DFT results

tetragonal NbP (#109), NbAs-type, (001)[110] shear, other stress components relaxed; r2SCAN; min. Nb-P distance at max. stress (neighbors defined at zero strain) 2.47 angstrom; longest Nb-P distance at maximum stress among pairs that are neighbours in the undeformed lattice 2.74 angstrom